First-principles data

With rev-vdW-DF2, we obtain for HgHO [C2/m, No. 12] an average of the 3 shortest interatomic distances from the Hg site of 2.200 Å.